According to r2SCAN on HSE06 geometries, a Cu atom occupying an Al lattice site (CuAl) in alpha-Al₂O₃ (charge 0, spin 1, about C3 symmetry, nucleus: Al with 6 O at 1.86 to 1.97 Å, 2.79 Å from the atom with the most spin, mean of 3 alike) has a quadrupole coupling constant CQ(²⁷Al) of 1.47 MHz and a Voronoi spin population of the atom of -0.002 electrons.